Computed values

formula & system & functional & remark & 0 K thermochemical limit for the reaction [eV] \\
\hline
dissociative electron capture by gaseous MoO2ClBr to give MoO2Cl⁻ and atomic bromine & - & PBE0-D3(BJ)//ωB97X-D3(BJ) & not checked against measurements; a ground state's spin is unsure & 1.13 \\
dissociative (e,2e) ionization of gas-phase Pt(C2H4)(CO)2 to C2H4⁺ and neutral Pt(CO)2 & - & B2GP-PLYP-D3(BJ)//ωB97X-D3(BJ) & not checked against measurements & 11.42 \\
the gas-phase ion-pair formation e⁻ + H2NCH2CH2NH2 → NH2CH2CH2⁺ (rearranged) + NH2⁻ + e⁻ & parent molecule: ethylenediamine & PBE0-D3(BJ)//ωB97X-D3(BJ) & not checked against measurements & 8.29 \\
polar dissociation of an isolated SbH2(NCO) molecule to SbH(NCO)⁺ and H⁻ by electron impact & - & ωB97M-V//ωB97X-D3(BJ) & not checked against measurements & 10.19 \\
the gas-phase dissociative electron attachment e⁻ + NbO → Nb + O⁻ & - & PBE0-D3(BJ)//ωB97X-D3(BJ) & not checked against measurements & 5.96 \\
gas-phase ion-pair formation e⁻ + Mo(tBu)Cl5 → MoCl5⁻ + tBu⁺ + e⁻ & - & B2GP-PLYP-D3(BJ)//ωB97X-D3(BJ) & not checked against measurements; the neutral has a lower form & 3.23 \\
gas-phase dissociative ionization e⁻ + SiBr(OMe)3 → Si(OMe)3⁺ + Br + 2 e⁻ & - & ωB97M-V//ωB97X-D3(BJ) & not checked against measurements & 10.40 \\
dissociative electron capture by gaseous SnCl2(NH2)2 to give SnCl(NH2)2⁻ and atomic chlorine & - & ωB97M-V//ωB97X-D3(BJ) & not checked against measurements & 1.02 \\
the gas-phase dissociative electron attachment e⁻ + SnH2(C2H4) → SnH2⁻ + C2H4 & - & ωB97M-V//ωB97X-D3(BJ) & not checked against measurements & -0.63 \\
gas-phase electron-impact dissociative ionization e + TaClBr4 → TaClBr3⁺ + Br + 2e & - & r²SCAN-D4//ωB97X-D3(BJ) & not checked against measurements & 9.85 \\
gas-phase dissociative electron attachment e⁻ + GeMe3(NH2) → GeMe3⁻ + NH2 & - & r²SCAN-D4//ωB97X-D3(BJ) & not checked against measurements & 2.42 \\
PbBr(g) + e⁻ → Pb⁻(g) + Br(g) & - & PBE0-D3(BJ)//ωB97X-D3(BJ) & not checked against measurements & 2.33 \\